crystal & space group & system & theory & remark & result \\
\hline
TiTaCo2Al4 & No. 25 & molybdenum-on-tantalum substitution, 1/4 substitution & DFT-HSE06 & - & density of states within about 0.4 eV of the Fermi energy 0.252 states/eV per atom \\
Sr2Ag4GaSn3 & No. 21 & sodium-on-strontium substitution, 1/6 substitution & r²SCAN+SOC & - & density of states within about 0.4 eV of the Fermi energy 0.457 states/eV per atom \\
WMo5N6 & No. 155 & neutral molybdenum monovacancy (site 1 of 3), periodic cell with 48 atoms & DFT-HSE06 & - & density of states within about 0.4 eV of the Fermi energy 0.407 states/eV per atom \\
GaAlNAs & No. 8 & neutral aluminum-on-arsenic antisite defect (next to 1 Al and 3 Ga), periodic cell with 36 atoms & DFT-r2SCAN & - & density of states within about 0.4 eV of the Fermi energy 0.124 states/eV per atom \\
Ni2PO5 & No. 70 & arsenic-on-phosphorus substitution, 1/4 substitution & DFT-PBEsol & - & density of states within about 0.4 eV of the Fermi energy 0.287 states/eV per atom; total magnetization of the cell 0.003 Bohr magnetons; largest on-site spin moment 1.216 Bohr magnetons \\
Pd5Sn & R32 & neutral Sn-on-Pd antisite (next to 10 Pd and 2 Sn), 24-atom cell & DFT-r2SCAN & - & density of states within about 0.4 eV of the Fermi energy 0.534 states/eV per atom \\
LiYbW2O8 & P2/c & - & DFT-HSE06 & - & density of states within about 0.4 eV of the Fermi energy 0.228 states/eV per atom \\
ordered W0.2Mo0.8Ge2 & No. 69 & - & DFT (LDA) & - & density of states within about 0.4 eV of the Fermi energy 0.270 states/eV per atom \\
Rh2Pt & No. 164 & neutral platinum monovacancy, periodic cell with 27 atoms & TM & - & density of states within about 0.4 eV of the Fermi energy 1.467 states/eV per atom \\
L10 AuCu & No. 123 & mercury-on-gold substitution, 1/16 substitution & DFT-HSE06 & - & density of states within about 0.4 eV of the Fermi energy 0.210 states/eV per atom \\
Pd5CuIn2 & Pbam & Ag substituting for Cu, 1 in 4 & DFT (LDA) & - & density of states within about 0.4 eV of the Fermi energy 0.423 states/eV per atom \\
beta-Nb2C & - & boron-on-carbon substitution (site 1 of 2), 16.7% B doping & DFT (LDA) & - & density of states within about 0.4 eV of the Fermi energy 0.552 states/eV per atom \\
ordered Hf1.5Ti1.5Si2 & No. 38 & - & DFT-PBEsol & - & density of states within about 0.4 eV of the Fermi energy 0.693 states/eV per atom; energy of mixing ΔE_mix (reference states: Hf3Si2 and Ti3Si2, both in space group P4/mbm) 32.35 meV per atom \\
TaMn4Ru & F-43m & Ag substituting for Ru, 1 in 4 & DFT-PBEsol & doubtful: the average over energy may be far from the value at the Fermi level itself, and can even change the other way & density of states within about 0.4 eV of the Fermi energy 1.278 states/eV per atom \\
WAl5 & No. 182 & sodium-on-tungsten substitution, 1/8 substitution & OFR2 & - & density of states within about 0.4 eV of the Fermi energy 0.255 states/eV per atom \\
Pt4Cu3Al3 & No. 156 & - & rev-vdW-DF2 & - & density of states within about 0.4 eV of the Fermi energy 0.351 states/eV per atom \\
FeRh2Al3 & No. 123 & neutral iron-on-rhodium antisite defect, periodic cell with 24 atoms & PBEsol+SOC & - & density of states within about 0.4 eV of the Fermi energy 0.541 states/eV per atom; total magnetization of the cell 2.108 Bohr magnetons; largest on-site spin moment 1.331 Bohr magnetons; largest single-atom μ_orb (magnitude) 0.070 Bohr magnetons \\
V6PdAl & No. 200 & neutral vanadium monovacancy, periodic cell with 32 atoms & DFT-HSE06 & - & density of states within about 0.4 eV of the Fermi energy 0.832 states/eV per atom \\
Ba2CuAuO4 & P4/mmm & neutral Cu interstitial, 32-atom cell & DFT-PBEsol & - & density of states within about 0.4 eV of the Fermi energy 0.458 states/eV per atom; largest on-site spin moment 0.000 Bohr magnetons \\
orthorhombic Pt3Si & - & tin-on-silicon substitution, 1/8 substitution & MS1 & - & density of states within about 0.4 eV of the Fermi energy 0.322 states/eV per atom \\
AuCu3Sn4 & No. 164 & - & DFT-HSE06 & - & density of states within about 0.4 eV of the Fermi energy 0.284 states/eV per atom \\
La2MoO5 & I4/m & - & DFT-PBEsol & doubtful: the moment doesn't fit the electron count, so bands are partly filled on this k-mesh & density of states within about 0.4 eV of the Fermi energy 0.221 states/eV per atom; spin polarization around the Fermi energy 12.39 %; largest on-site spin moment 0.324 Bohr magnetons \\
Re2Al & No. 139 & - & DFT-HSE06 & - & density of states within about 0.4 eV of the Fermi energy 0.365 states/eV per atom \\
TaTi3Mo2Pt2 & No. 107 & - & HSEsol & - & density of states within about 0.4 eV of the Fermi energy 0.447 states/eV per atom; energy of mixing ΔE_mix (reference states: Ti2MoPt and Ta2MoPt, both in space group P4/mmm) -24.19 meV per atom \\
SnHfNb2S8 & No. 10 & - & r²SCAN+D3(BJ) & - & density of states within about 0.4 eV of the Fermi energy 0.417 states/eV per atom \\
1T-PtSe2 & P-3m1 & Ga substituting for Pt, 1 in 9 & r²SCAN+rVV10 & - & density of states within about 0.4 eV of the Fermi energy 0.201 states/eV per atom \\
body-centered cubic Nb & - & - & DFT-r2SCAN & - & density of states within about 0.4 eV of the Fermi energy 1.401 states/eV per atom \\
Ba2V2O5 & P4/mmm & - & DFT-PBEsol & - & density of states within about 0.4 eV of the Fermi energy 0.510 states/eV per atom \\
Ba2IrZn6 & No. 164 & - & DFT-HSE06 & - & density of states within about 0.4 eV of the Fermi energy 0.468 states/eV per atom \\
Mn3N2 & No. 139 & sulfur-on-nitrogen substitution, 1/10 substitution & DFT (LDA) & not the ground state & density of states within about 0.4 eV of the Fermi energy 0.926 states/eV per atom; spin polarization around the Fermi energy -7.14 %; total magnetization of the cell 24.33 Bohr magnetons; largest on-site spin moment 2.468 Bohr magnetons \\
Ru3CoAl4 & No. 123 & neutral ruthenium monovacancy (8-fold site), periodic cell with 32 atoms & DFT-r2SCAN & - & density of states within about 0.4 eV of the Fermi energy 0.602 states/eV per atom \\
MoRuRhCo & No. 6 & - & DFT-HSE06 & - & density of states within about 0.4 eV of the Fermi energy 0.513 states/eV per atom \\